O vacancy decorated with 2 F atoms near the (001) interface of monoclinic HfO2 on amorphous SiO2, z = 0.6 Å into amorphous SiO2, with z = 0 at interface 1 by HISS (remark: one site in one model; not checked against measurements) => binding energy (positive if bound) relative to 2 free F atoms (Fermi level at mid-gap of monoclinic HfO2) 8.20 eV, binding energy (positive if bound) relative to 2 free F atoms (Fermi level at the CBM of monoclinic HfO2) 11.84 eV